Within RPBE//rev-vdW-DF2, the reaction Ni(tmeda)(C2H4)Cl* → Ni(tmeda)Cl* + C2H4* on Al-terminated NiAl(100) (tmeda: tetramethylethylenediamine) (remark: this method puts whole depositions too far uphill; a bond is so stretched that an adsorbate may be little more than its pieces) is found to have a reaction energy E_rxn, non-interacting separate adsorbates of -1.90 eV.

Within optB88-vdW//rev-vdW-DF2, the elementary step C₂H₂* → CHC* + H* on D0₂₃-type ZrAl₃(110) with Al termination (remark: not checked against measurements) is found to have a reaction energy E_rxn, non-interacting separate adsorbates of 0.78 eV.

Within rev-vdW-DF2, NH₃* → NH₂* + H* on Ir(111) already carrying 7.8 × 10¹⁴ CO/cm² (1.03 nm² cell) (remark: not checked against measurements; the layer rearranges into a higher form than its reference, and a lower one may exist) is found to have a reaction energy E_rxn, non-interacting separate adsorbates of 0.38 eV.

Within rev-vdW-DF2, the reaction Rh(MeCp)(chd)* + O* → Rh(cyclo[CH2CHCHCHCHCH])(MeCp)* + OH* on Rh(100) (chd: 1,3-cyclohexadiene) (remark: this method puts whole depositions too far uphill; an adsorbed state has a lower form, perhaps behind a barrier; a bond is so stretched that an adsorbate may be little more than its pieces) is found to have a reaction energy E_rxn, non-interacting separate adsorbates of -3.08 eV.

Within RPBE//rev-vdW-DF2, CH₃NCH₂(a) → CH₃NCH(a) + H(a) on CoSi₂(110)-Co/Si (remark: not checked against measurements) is found to have a reaction energy E_rxn, non-interacting separate adsorbates of 0.26 eV.

the reaction Sc(Me-amd)Cp2* → Sc(Me-amd)(Cp)* + (Cp)* on Sc/Si-terminated ScSi(010) (axes c < a < b) (Me-amd: N,N'-dimethylacetamidinate) was studied in optB88-vdW//rev-vdW-DF2 (remark: this method puts whole depositions too far uphill; an adsorbate's ring lies on the surface, and has nearly left its metal), where its reaction energy E_rxn, non-interacting separate adsorbates equals -0.67 eV.

the reaction Al(Me-amd)(CH3)2* → Al(Me-amd)(CH3)* + CH3* on Al/Cu-terminated θ-CuAl2(101) (Me-amd: N,N'-dimethylacetamidinate) was studied in optB88-vdW//rev-vdW-DF2 (remark: this method puts whole depositions too far uphill), where its reaction energy E_rxn, non-interacting separate adsorbates equals -0.11 eV.

Within optB88-vdW//rev-vdW-DF2, the reaction Pt(CH3)2(cod)* + O* → Pt(cyclo[CH2CH2CHCHCH2CHCHCH])(CH3)2* + OH* on Pt(111) (cod: 1,5-cyclooctadiene) (remark: this method puts whole depositions too far uphill; an adsorbate's ring lies on the surface, and has nearly left its metal) is found to have a reaction energy E_rxn, non-interacting separate adsorbates of -0.37 eV.

Within rev-vdW-DF2, the reaction Me-amd* → CH3NC(CH3)NCH2* + H* on Ru(10-15) precovered with 17.7 Si per nm² (1.35 nm² cell, Me-amd: N,N'-dimethylacetamidinate) (remark: not checked against measurements; the surface itself rearranges; the layer rearranges into a lower form than its reference; an adsorbed state may be short-lived; the layer is metastable) is found to have a reaction energy E_rxn, non-interacting separate adsorbates of -0.35 eV.

the reaction AlCpCl2* → AlCl2* + (Cp)* on Al-terminated Ni2Al3(10-11) was studied in RPBE//rev-vdW-DF2 (remark: this method puts whole depositions too far uphill), where its reaction energy E_rxn, non-interacting separate adsorbates equals -0.16 eV.

The ligand transfer F* + AlCl(CH3)2 → CH3* + AlFCl(CH3), which hands CH3 to a top La atom (originally bonded to 9 F; already with 2 CH3 in place of as many F) on LaF3(0001) (1.33 nm² cell) was studied in RPBE//r²SCAN+rVV10 (remark: not checked against measurements; the ligand ends on another atom), where its energy of the separated products relative to the separated reactants equals 1.16 eV and its desorption energy of the volatile product equals 0.87 eV.

Within RPBE//rev-vdW-DF2, the reaction C2H2* → CHC* + H* on Mo/Si-terminated tetragonal MoSi2(110) (remark: not checked against measurements) is found to have a reaction energy E_rxn, non-interacting separate adsorbates of 1.10 eV.

Within r²SCAN+rVV10//rev-vdW-DF2, the reaction H2O* → OH* + H* on Mo(321) precovered with 3.6 N(CH3)2 per nm² (1.11 nm² cell) (remark: not checked against measurements) is found to have a reaction energy E_rxn, non-interacting separate adsorbates of -2.09 eV.

the reaction Cu(Cp)* → Cu* + (Cp)* on Al/Cu-terminated η2-CuAl(001) (axes b < c < a) was studied in rev-vdW-DF2 (remark: this method puts whole depositions too far uphill), where its reaction energy E_rxn, non-interacting separate adsorbates equals 0.07 eV.

Within r²SCAN+rVV10//rev-vdW-DF2, the step cyclo[C(CH₃)(SiH₃)CHCHCHCH]* → cyclo[C(CH₃)(SiH₂)CHCHCHCH]* + H* on silicon-terminated HfSi(210) (axes b < c < a) (remark: not checked against measurements) is found to have a reaction energy E_rxn, non-interacting separate adsorbates of 0.14 eV.

Within r²SCAN+rVV10, the etch step SF4(g) → 2 F (each on 1 In) + SF2 (on 1 P) (SF4 breaking its S-F bond) on bare (110) facet of InP (1.47 nm² cell) (remark: not checked against measurements) is found to have an energy of reaction, separated reactants to product of -1.61 eV.

Within rev-vdW-DF2//r²SCAN+rVV10, the ligand transfer F* + HBr → Br* + HF, which hands Br to a top Ca atom (originally bonded to 7 F) on CaF₂(111) surface (1.52 nm² cell) (remark: not checked against measurements) is found to have an energy of the separated products relative to the separated reactants of -0.15 eV, an energy of reaction from the isolated reactants to the adsorbed products, without desorption of -0.49 eV and a desorption energy of the volatile product of 0.34 eV.

Within rev-vdW-DF2, the reaction TiCpCl3* → TiCl3* + (Cp)* on Si/Ti-terminated C54-TiSi2(131) (axes a < b < c) (remark: this method puts whole depositions too far uphill) is found to have a reaction energy E_rxn, non-interacting separate adsorbates of -1.58 eV.